DFT results

ZnO in the P63mc structure containing 5.9×10²⁰ tantalum impurities per cubic centimeter on 1.39% of the zinc lattice positions, neutral dopant in a 3m configuration, repeated periodically, cell clamped at the dopant-free r2SCAN lattice, SO coupling ignored
functional: LAK on r²SCAN geometries
remark: not checked against measurements; another form is close in energy, and other methods may prefer it
centroid of the Ta d resonance in the conduction band with respect to the VBM: 4.04 eV
bottom of the Ta d level in the conduction band, measured from the valence band maximum: 3.67 eV
highest energy of the Ta d manifold in the CB relative to the VB edge: 4.40 eV
occupancy of the Ta d level in the conduction band: 0.0 %
Ta character of the Ta d level in the conduction band: 39 %